r2SCAN+rVV10//rev-vdW-DF2 predicts that the reaction Al(CH3)3* → Al(CH3)2* + CH3* on Al-terminated RuAl(100) precovered with 22.3 Ru per nm² (1.07 nm² cell) (remark: the same calculation in rev-vdW-DF2 missed its lab check on clean surfaces' barriers; the program warned about an electronic state; an adsorbed state may be short-lived; the surface itself rearranges; the layer rearranges into a lower form than its reference; the layer has a lower arrangement that the search missed; the layer is metastable; no saddle was found on the path) has an energy of the proposed path's top above the separately adsorbed products of 0.46 eV. r2SCAN+rVV10 gives the band of the Si-O stretch of OH bonded to Si (4 modes per cell) at the reacting site after the step O-H* + MoO2Cl2 → O-MoO2Cl* + HCl on OH-terminated Si(111) (one OH per surface Si atom) (cell area 1.2 nm²) (remark: not checked against measurements; an idealized termination; the product may have lower forms) an infrared intensity (per cell, field normal to the surface) of 56 km/mol. DFT-r2SCAN predicts that an O atom (bonded to 3 In and 1 Ga; 2.61 Å from the defect) at an O vacancy holding one H (charge -1; as H on metal; the missing O was bonded to 2 In and 1 Ga; nearest metals In at 2.0 Å, In at 2.1 Å, Ga at 2.1 Å, Zn at 2.7 Å and Zn at 3.2 Å) in amorphous InGaZnO_x (In/Ga/Zn molar ratio 2/1/1) (remark: such values missed their lab check; a learned potential made the glass; it may ionize in a larger cell; metals trap two of the electrons, and in HSE06 such forms are almost never as stable as charge +1) has a quadrupole coupling C_Q of ¹⁷O of -3.73 MHz and a field-gradient asymmetry η of 0.73. ωB97X-D3(BJ) predicts that the reactant complex of the gas-phase ligand exchange TiHF3 + AlH3 → TiH2F2 + AlH2F (singlet) has an entropy at 298 K and 1 bar relative to the separated reactants of -135.5 J/(mol K), a Ti-Al distance (additional bond between the two reactants) of 2.78 Å, a Ti-Al Mayer bond order (additional bond between the two reactants) of 0.44, a H-Al distance (additional bond between the two reactants) of 1.69 Å, a H-Al Mayer bond order (additional bond between the two reactants) of 0.51 and a total Hirshfeld charge on the first reactant's atoms of -0.03 e. r2SCAN+rVV10 predicts that 3.3 HBr nm⁻² on initially bare hexagonal La₂O₃(0001) (1.20 nm² surface cell) (remark: a rebuilt layer, which a real surface needn't reach) has a mean Bader charge before the modification (surface O bonded to 1 H of the added atoms) of -1.38 e, a mean Bader charge after the modification (surface O bonded to 1 H of the added atoms) of -1.33 e, a mean length of the intact back bonds to La before the modification (surface O bonded to 1 H of the added atoms) of 2.348 Å and a mean length of the intact back bonds to La after the modification (surface O bonded to 1 H of the added atoms) of 2.544 Å. harmonic transition-state theory on RPBE//rev-vdW-DF2 gives BH₃* → BH₂* + H* on Ru(10-15) with 2.4 nm⁻² of preadsorbed N,N'-dimethylacetamidinate (1.69 nm² cell, Me-amd: N,N'-dimethylacetamidinate) a log10 of the forward rate constant in s⁻¹ (200 °C) of 13.0, a log10 of the forward rate constant in s⁻¹ (300 °C) of 13.1, a log10 of the forward rate constant in s⁻¹ (400 °C) of 13.1 and a log10 of the backward rate constant in s⁻¹ (300 °C, per site at unit coverages) of 12.3. DFT-PBEsol predicts that Mg randomly substituted for Al in intermetallic RhAl in Pm-3m, No. 221 (25.0 defects per 100 lattice sites, i.e. 50% of the Al sublattice) has a shortest distance from Al to the nearest Al of 3.00 Å, a shortest distance from Al to the nearest Mg of 2.97 Å, a shortest distance from Al to the nearest Rh of 2.50 Å, a shortest distance from Mg to the nearest Mg of 2.94 Å, a shortest distance from Mg to the nearest Rh of 2.57 Å and a shortest distance from Rh to the nearest Rh of 2.82 Å. binary-encounter-Bethe (BEB) theory on G0W0 levels//ωB97X-D3(BJ) predicts that gaseous In(SH)3 (name: tris(sulfanyl)indium) (remark: not checked against measurements) has an electron-impact ionization rate coefficient (Maxwellian electrons, kT = 2 eV) of 6.3e-16 m³/s, an electron-impact ionization rate coefficient (Maxwellian electrons, kT = 3 eV) of 4.9e-15 m³/s, an electron-impact ionization rate coefficient (Maxwellian electrons, kT = 5 eV) of 2.9e-14 m³/s and an electron-impact ionization rate coefficient (Maxwellian electrons, kT = 10 eV) of 1.3e-13 m³/s. PBEsol ΔSCF on r2SCAN+rVV10 geometries predicts that a C atom (bonded to 3 H and Al; one of 2 alike) of intact adsorbed AlMe2Cl on clean GaN(10-10) surface (surface concentration Γ = 1.01 nm⁻²) (remark: not checked against measurements; at best metastable, as a reacted form is lower) has a core-level C 1s binding-energy shift (relative to C bonded to 3 H and Al in gaseous AlMe2Cl) of -2.10 eV. DD-PBE0 on HSE06 geometries predicts that a C–Ti defect pair (C(O)–Ti(Zr)) in monoclinic O₂Zr (charge -1, spin 1/2, on the O site with 4 Zr at a mean 2.21 Å, about C1 symmetry, nucleus: O with 1 Ti at 2.02 Å and 2 Zr at 2.06 to 2.13 Å, 2.74 Å from the atom with the most spin) (remark: this charge is never the stable one) has an isotropic ¹⁷O hyperfine coupling a of -6.80 MHz, an axial ¹⁷O hyperfine coupling b (A∥ = a + 2b) of -2.37 MHz, a quadrupole coupling eQVzz/h of ¹⁷O of -1.31 MHz and a net spin on the atom (in its Voronoi cell) of 0.014 electrons. harmonic transition-state theory on optB88-vdW//rev-vdW-DF2 gives the Ir(100) surface reaction *Ir(acac)3 → *Ir(acac)2 + *acac (acac: acetylacetonate) (remark: the same calculation in rev-vdW-DF2 missed its lab check on barriers; DFT didn't follow the whole path) a log10 of the forward rate constant in s⁻¹ (200 °C) of -4.3, a log10 of the forward rate constant in s⁻¹ (300 °C) of -1.3, a log10 of the forward rate constant in s⁻¹ (400 °C) of 0.8, a log10 of the backward rate constant in s⁻¹ (300 °C, per site at unit coverages) of -20.0 and a log10 of the reaction probability per collision from the gas (300 °C) of 0.0. PBEsol on rescaled r2SCAN geometries gives a substrate-free layer, 0.4 nm thick, parallel to the (001) plane of platinum silicide Pt₂Si in I4/mmm, No. 139 (3-atomic-layer slab, Si termination on both surfaces, 300 K, current ∥ [010]) (remark: not checked against measurements) a ballistic conductance per width of 1.61 G₀/nm, a ballistic conductance per cross-sectional area of 0.315 ×10¹⁵ S/m², a ratio to the bulk's ballistic conductance per area of 0.630 and a ratio to the bulk's conductivity (at the same constant relaxation time) of 0.489. r2SCAN+rVV10 on rev-vdW-DF2 geometries predicts that an ordered monolayer of the amine C18H39N (R-NH2 → RNH2*, R = octadecyl) on pristine RuO₂(110) (molecular coverage 5.1 nm⁻², 2 per periodic cell) (remark: not checked against measurements; r2SCAN+rVV10's magnetism here may be an artefact) has a work function of the uncoated surface of 5.61 eV. HSE06 on r2SCAN geometries predicts that an H atom (neighbours Ga at 1.75 Å (which has 4 O), In at 1.77 Å (4 O); nearest O at 2.40 and 2.52 Å) at interstitial H (charge -1; as H on metal; nearest metals Ga at 1.7 Å, In at 1.8 Å, Zn at 3.0 Å, In at 3.0 Å and Zn at 3.1 Å) in amorphous InGaZnO_x (In/Ga/Zn molar ratio 2/1/2) (remark: such values missed their lab check, which had only other elements; a learned potential made the glass; usually not the lowest form at this charge; includes a lasting rearrangement of the glass) has a quadrupole coupling C_Q of ²H of 0.087 MHz and a field-gradient asymmetry η of 0.14. r2SCAN on r2SCAN+rVV10 geometries gives an F atom (in ClF, which has no bond to the surface; bonded to Cl) of reacted ClF3 (split into ClF (with no bond to the surface) and 2 × F (on Si)) on 4H-SiC(0001), with one H on each top Si atom (coverage 1.02 per nm²) (remark: other products may be lower) a Bader charge of F (ground state) of -0.43 e. r2SCAN+rVV10 predicts that one N2 molecule in GeO₂ in non-crystalline form (lowest-energy solute site in one amorphous cell, centred 3.22 Å from the nearest atom of the solute-free host, minimum solute–host separation r(N–O) = 3.02 Å) (remark: not checked against measurements; a learned potential made the glass) has a solution energy (from the free gas, negative if bound) of -0.36 eV and a zero-point correction to the solution energy of 0.03 eV. r2SCAN-D4//ωB97X-D3(BJ) predicts that the protolytic elimination of H₂ from GeH₄ + (CH₃)₂NNH₂ to form GeH₃NHN(CH₃)₂ in the gas phase (remark: the same calculation in ωB97M-V missed its lab check on activation energies) has an activation enthalpy at 298 K (from separated reactants, singlet path) of 186.3 kJ/mol. ωB97M-V//r2SCAN+rVV10 predicts that the etch reaction LaCl3(s) + 2 THF(g) → LaCl3(THF)2(g) of LaCl₃ bulk phase in P63/m (remark: only r2SCAN+rVV10 has a lab check's verdict) has an overall reaction energy per atom removed of 1.26 eV. harmonic transition-state theory on r2SCAN+rVV10//rev-vdW-DF2 predicts that the elementary step SiH₂Cl₂(ads) → SiHCl₂(ads) + H(ads) on CO-precovered (5.7 nm⁻²) δ-Ni₂Si(100) with Ni termination, indexed in the b < a < c setting (surface cell area 1.05 nm²) (remark: the same calculation in rev-vdW-DF2 missed its lab check on clean surfaces' barriers; the layer rearranges into a higher form than its reference, and a lower one may exist) has a log10 of the backward rate constant in s⁻¹ (300 °C, per site at unit coverages) of 12.5 and a log10 of the reaction probability per collision from the gas (300 °C, if the layer doesn't block it) of 0.0. ωB97M-V//ωB97X-D3(BJ) gives gaseous La(NMe2)2 (name: bis(dimethylamido)lanthanum) (remark: not checked against measurements) an adiabatic electron affinity of 0.60 eV. DFT-r2SCAN predicts that an extra Mo atom in densified amorphous SiO₂ (EF halfway between the valence and conduction band edges) (remark: not checked against measurements; the glass is a bond-switching model) has a most stable charge state of 1 e. HSE06 on r2SCAN geometries gives an In atom (bonded to 6 O; 3.62 Å from the defect) at an O vacancy with one H 2.1 Å away (charge -1; as H on metal; the missing O was bonded to 3 In; the metals nearest to the vacant site are In at 1.7 Å, In at 1.8 Å, In at 2.2 Å, In at 3.6 Å and In at 3.9 Å) in amorphous In-Zn oxide (In:Zn = 5:1) (remark: such values missed their lab check, which had only other elements; a learned potential made the glass; the structure isn't a minimum in HSE06; metals trap two of the electrons, and in HSE06 such forms are almost never as stable as charge +1; the sign means little, as η is near 1) a quadrupole coupling C_Q of ¹¹⁵In of -232 MHz. DFT-PBEsol gives an ordered substitutional alloy with N occupying 1/8 of the As sites in gallium arsenide GaAs in F-43m, No. 216 (electrically neutral F-43m cell of Ga₈As₇N, tensile test along [111], fully relaxed apart from the imposed strain) a true tensile stress (at 1% tensile strain) of 1.23 GPa, a true tensile stress (at 2.5% tensile strain) of 3.08 GPa, a true tensile stress (at 5% tensile strain) of 6.00 GPa, a true tensile stress (at 6.2% tensile strain) of 7.26 GPa, a true tensile stress (at 7.5% tensile strain) of 8.34 GPa and a true tensile stress (at 7.8% tensile strain) of 8.42 GPa. HSE06+D3(BJ) gives a Mo vacancy near the interface of amorphous HfO2 on monolayer MoS2 (3.1 Å into the monolayer MoS2 from interface 2, at a site bonded to 6 S) (remark: one site in one model; one charge is only metastable; the carrier is trapped on other atoms nearby; not converged with the cell's size; this method missed its lab check) a vertical level above valence band of monolayer MoS2 (charge -2 to -3) of 2.42 eV, a relaxation energy after the vertical transition (charge -2 to -3) of 0.28 eV, a vertical level above valence band of monolayer MoS2 (charge -3 to -2) of 1.99 eV, a relaxation energy after the vertical transition (charge -3 to -2) of 0.16 eV and a mass-weighted displacement ΔQ between the charge states (-2/-3) of 1.7 amu^½ Å.